Within HSE06 hybrid DFT, a (010)-oriented Cd$_{3}$O$_{2}$S surface in Cc, No. 9 (5.7 Å thick layer) is found to have a theoretical band gap of 2.48 eV.